crystal & space group & theory & formation energy [eV per atom] \\
\hline
BaSrAgGe & R3m, #160 & PET-MAD-S 1.6 (machine-learned potential) & -0.49 \\